Formula, Space group, System, Theory, Remark, Result
YRh3Si2, Imma, -, r2SCAN, -, "a-axis plasma energy 3.9 eV; ħω_p,b 1.9 eV; ωp (E ∥ c) 1.9 eV"
Li₆UO₆ (hexalithium uranate), R3̄m, -, r2SCAN, -, root-mean-square displacement of Li along one axis at 298 K 0.112 angstrom; root-mean-square displacement of U along one axis at 298 K 0.064 angstrom; root-mean-square displacement of O along one axis at 298 K 0.089 angstrom
Cs₂CoSiO₄, Cmc2₁, at 300 K, r2SCAN+U, -, κ-weighted median phonon group velocity for transport along the most conductive direction 1.6 km s⁻¹; κ-weighted median phonon lifetime for transport along the most conductive direction 6.4 ps
LaCuSeS, P21/c, at 300 K, r2SCAN, -, median free path ℓ of the phonons that carry heat 25 nm; median group velocity of heat-carrying phonons 2.2 km s⁻¹; median phonon scattering time for heat-carrying modes 9.7 ps
vacancy-ordered double perovskite cesium chloroplatinate, -, -, r2SCAN+rVV10 and r2SCAN, -, ν of the strongest IR band 320 cm-1; intensity of the strongest IR band 324 km/mol; infrared intensity sum 452 km/mol; highest polar LO phonon frequency 330 cm-1
Sr₄BiO₇, P2₁, at 300 K, r2SCAN, -, median free path ℓ of the phonons that carry heat 24 nm; median group velocity of heat-carrying phonons 2.6 km s⁻¹; median phonon scattering time for heat-carrying modes 7.5 ps
MnV₂Se₂S₂, C2/m, -, r2SCAN, -, calculated electronic band gap 0.20 eV
LiBaB₃S₆, Cc, -, r2SCAN, signs depend on the cell's orientation, piezoelectric coefficient d31 -1.8 pC/N; piezoelectric coefficient d32 0.3 pC/N; piezoelectric coefficient d33 -1.5 pC/N; piezoelectric coefficient d35 1.8 pC/N
SrSnSe₂, Cm, -, r2SCAN+rVV10, -, nearest-neighbour Sn–Se distance 2.79 angstrom; nearest-neighbour Sr–Se distance 3.07 angstrom
B₂S₂O₉, C2, -, r2SCAN, -, Kurtz–Perry effective second-harmonic generation coefficient dKP 0.87 pm/V; largest nonlinear optical coefficient d with fundamental and second harmonic polarised in the same direction 1.28 pm/V; Miller's delta 0.217 pm/V
K₂PrCl₅, Pnma, -, r2SCAN+rVV10, -, phonon contribution to the Helmholtz free energy (T = 50 K) 25 meV per atom; phonon contribution to the Helmholtz free energy (T = 100 K) 20 meV per atom; phonon contribution to the Helmholtz free energy (T = 200 K) -3 meV per atom; phonon contribution to the Helmholtz free energy (T = 298 K) -37 meV per atom; phonon contribution to the Helmholtz free energy (T = 600 K) -186 meV per atom; phonon contribution to the Helmholtz free energy (T = 1000 K) -443 meV per atom
KSb₂(PO₄)(SO₄)₂, P1̄, conduction electrons, HSE06 + SOC, -, maximum S²σ/τ at room temperature 7.3 ×10¹⁰ W/(m K² s); maximum S²σ/τ at 600 K 14 ×10¹⁰ W/(m K² s); maximum S²σ/τ at 900 K 17 ×10¹⁰ W/(m K² s)